## chalcopyrite CdGeP2 (I-42d)
r²SCAN+rVV10 results
bulk modulus: 77 GPa

## NaSrTa2O6 (Cmmm)
r²SCAN+rVV10 results
bulk modulus: 172 GPa

## Y2Zr2N3 (C2/m), interstitial Cl
r²SCAN results
remark: with one N atom pushed out of its site, with the framework broken
Cl–host binding energy for a single guest atom: 1.26 eV

## Sc5GeTe4 (I4/m), (001) surface plane
RPBE results
adsorption energy of atomic hydrogen at the GGA-RPBE level: 0.26 eV

## YRh2Si (P6_3/mmc)
r²SCAN+rVV10 results
volume per atom: 16.4 Å^3/atom

## Ta4NbC4 (I4/m), dilute Cu solute
r²SCAN results
solution energy of Cu: 2.04 eV
Cu solution enthalpy at saturation: 2.04 eV
volume change per Cu solute atom: 0.0 Å³
heat of solution at saturation minus that from the element: 0.00 eV

## BaCuSb (P6_3/mmc)
r²SCAN+rVV10 results
total magnetic moment per atom: 0.00 Bohr magnetons per atom

## MgHg4Te5 (I-4)
HSE results
calculated direct gap Eg^dir: 0.57 eV
calculated band gap including spin-orbit coupling: 0.27 eV

## Hf3Pb (I4/mmm), (001) surface plane
r²SCAN results
specific surface energy: 1.55 J/m2

## Mn16O31S (Fmm2)
r²SCAN+U results
volume per atom: 9.5 Å^3/atom

## Lu24Cu23GeO72 (P-1)
r²SCAN+U results
remark: the magnetic order is undecided
largest site-resolved magnetic moment: 0.30 Bohr magnetons
magnetic polarization J: 0.01 T

## PbSnTe2 (R-3m), (10-17) surface
RPBE results
adsorption energy of atomic hydrogen at the GGA-RPBE level: 1.23 eV